Task: estimate the DFT (r2SCAN) result for La₄Ir₃Ge (Pmm2).
Answer: shear modulus 19.6 GPa, E 54.6 GPa, Poisson ratio (ν) 0.39, ρ 10.1 g cm⁻³, bulk modulus of elasticity 86.3 GPa and universal anisotropy index A^U 0.81

Task: estimate the r2SCAN+rVV10 result for C₁₀H₁₆O₂ (Cc).
Answer: shear modulus 8.9 GPa, E 22.2 GPa, Poisson ratio (ν) 0.24, ρ 1.33 g cm⁻³, bulk modulus of elasticity 14.2 GPa and universal anisotropy index A^U 0.63

Q: What does DFT (r2SCAN) give for Y3Pt2Si3 (Cmcm)?
A: The shear modulus is 68.7 GPa, the E is 172 GPa, the Poisson ratio (ν) is 0.25, the ρ is 7.85 g cm⁻³, the bulk modulus of elasticity is 113 GPa and the universal anisotropy index A^U is 0.07.

Q: What does DFT (r2SCAN) give for Mn₂CuAl₃ (Cmmm)?
A: The shear modulus is 78.6 GPa, the E is 190 GPa, the Poisson ratio (ν) is 0.21, the ρ is 5.22 g cm⁻³, the bulk modulus of elasticity is 109 GPa and the universal anisotropy index A^U is 1.0.

Q: What does DFT (r2SCAN) give for CsCo₂P₂ (I4/mmm)?
A: The shear modulus is 45.2 GPa, the E is 109 GPa, the Poisson ratio (ν) is 0.21, the ρ is 5.28 g cm⁻³, the bulk modulus of elasticity is 60.1 GPa and the universal anisotropy index A^U is 0.55.

When BaPbO3 (perovskite type) is measured, the density is 8.352 g/cm³ (X-ray cell volume).
Q: What does DFT (r2SCAN) give for BaPbO₃ (Imma)?
A: The shear modulus is 41.4 GPa, the E is 111 GPa, the Poisson ratio (ν) is 0.34, the ρ is 8.26 g cm⁻³, the bulk modulus of elasticity is 118 GPa and the universal anisotropy index A^U is 1.2.

Task: estimate the DFT (r2SCAN) result for La4CoSn2 (I4/mmm).
Answer: shear modulus 27.9 GPa, E 71.2 GPa, Poisson ratio (ν) 0.28, ρ 6.36 g cm⁻³, bulk modulus of elasticity 53.1 GPa and universal anisotropy index A^U 0.13

Q: What does DFT (r2SCAN) give for Sc4CO (Imma)?
A: The shear modulus is 60.7 GPa, the E is 152 GPa, the Poisson ratio (ν) is 0.25, the ρ is 3.52 g cm⁻³, the bulk modulus of elasticity is 102 GPa and the universal anisotropy index A^U is 0.84.

Task: estimate the DFT (r2SCAN) result for Cr₄GeAsN₂ (P6̄m2).
Answer: shear modulus 91.2 GPa, E 229 GPa, Poisson ratio (ν) 0.26, ρ 6.67 g cm⁻³, bulk modulus of elasticity 158 GPa and universal anisotropy index A^U 0.02

Q: What does DFT (r2SCAN) give for BaMgSiO₄ (P6₃)?
A: The shear modulus is 35.6 GPa, the E is 92.8 GPa, the Poisson ratio (ν) is 0.30, the ρ is 4.00 g cm⁻³, the bulk modulus of elasticity is 77.9 GPa and the universal anisotropy index A^U is 0.07.

Task: estimate the DFT (r2SCAN) result for CaMg₂Pd (Cmcm).
Answer: shear modulus 19.9 GPa, E 52.1 GPa, Poisson ratio (ν) 0.31, ρ 3.51 g cm⁻³, bulk modulus of elasticity 45.7 GPa and universal anisotropy index A^U 0.75

Q: What does r2SCAN+rVV10 give for CaBi2F12 (P-1)?
A: The shear modulus is 9.6 GPa, the E is 24.8 GPa, the Poisson ratio (ν) is 0.29, the ρ is 5.17 g cm⁻³, the bulk modulus of elasticity is 19.1 GPa and the universal anisotropy index A^U is 2.0.

Task: estimate the DFT (r2SCAN) result for GaTi₃VSe₈ (R3m).
Answer: shear modulus 35.0 GPa, E 87.3 GPa, Poisson ratio (ν) 0.25, ρ 5.23 g cm⁻³, bulk modulus of elasticity 57.5 GPa and universal anisotropy index A^U 0.20

Task: estimate the DFT (r2SCAN) result for NaSbP₂S₆ (P2₁/c).
Answer: shear modulus 11.4 GPa, E 28.7 GPa, Poisson ratio (ν) 0.26, ρ 2.86 g cm⁻³, bulk modulus of elasticity 19.6 GPa and universal anisotropy index A^U 0.30

Q: What does DFT (r2SCAN) give for CoNi₃Pt (P2₁/m)?
A: The shear modulus is 62.0 GPa, the E is 170 GPa, the Poisson ratio (ν) is 0.37, the ρ is 12.2 g cm⁻³, the bulk modulus of elasticity is 220 GPa and the universal anisotropy index A^U is 0.78.

Q: What does DFT (r2SCAN) give for Sc₄IrIn₃ (P4/mmm)?
A: The shear modulus is 47.9 GPa, the E is 121 GPa, the Poisson ratio (ν) is 0.26, the ρ is 7.12 g cm⁻³, the bulk modulus of elasticity is 83.1 GPa and the universal anisotropy index A^U is 0.53.

Q: What does DFT (r2SCAN) give for Zr5Cu4Zn (P4/mmm)?
A: The shear modulus is 38.3 GPa, the E is 104 GPa, the Poisson ratio (ν) is 0.36, the ρ is 7.34 g cm⁻³, the bulk modulus of elasticity is 120 GPa and the universal anisotropy index A^U is 0.46.

Task: estimate the r2SCAN+rVV10 result for C₁₄H₁₀ClN₃S₂ (P2₁).
Answer: shear modulus 5.7 GPa, E 15.0 GPa, Poisson ratio (ν) 0.33, ρ 1.59 g cm⁻³, bulk modulus of elasticity 13.4 GPa and universal anisotropy index A^U 3.9

Q: What does DFT (r2SCAN) give for ZrCu₂P₂ (Cmcm)?
A: The shear modulus is 74.3 GPa, the E is 191 GPa, the Poisson ratio (ν) is 0.29, the ρ is 6.52 g cm⁻³, the bulk modulus of elasticity is 149 GPa and the universal anisotropy index A^U is 0.11.

Task: estimate the DFT (r2SCAN) result for Sr₃Mg₂ (P4/mbm).
Answer: shear modulus 8.0 GPa, E 20.9 GPa, Poisson ratio (ν) 0.31, ρ 2.42 g cm⁻³, bulk modulus of elasticity 18.0 GPa and universal anisotropy index A^U 3.0

Q: What does DFT (r2SCAN) give for ZrNiBN (P4/nmm)?
A: The shear modulus is 151 GPa, the E is 378 GPa, the Poisson ratio (ν) is 0.25, the ρ is 7.14 g cm⁻³, the bulk modulus of elasticity is 254 GPa and the universal anisotropy index A^U is 0.36.

Task: estimate the DFT (r2SCAN) result for BaMg₄Pd (Pmma).
Answer: shear modulus 16.5 GPa, E 42.2 GPa, Poisson ratio (ν) 0.28, ρ 3.56 g cm⁻³, bulk modulus of elasticity 31.5 GPa and universal anisotropy index A^U 0.99

Q: What does r2SCAN+U+rVV10 give for Fe₅(TeO₃)₆Cl₂ (P1)?
A: The shear modulus is 40.1 GPa, the E is 99.9 GPa, the Poisson ratio (ν) is 0.25, the ρ is 5.39 g cm⁻³, the bulk modulus of elasticity is 57.9 GPa and the universal anisotropy index A^U is 0.91.

Task: estimate the DFT (r2SCAN) result for Zr6PtP2 (P-62m).
Answer: shear modulus 72.3 GPa, E 185 GPa, Poisson ratio (ν) 0.28, ρ 7.64 g cm⁻³, bulk modulus of elasticity 139 GPa and universal anisotropy index A^U 0.09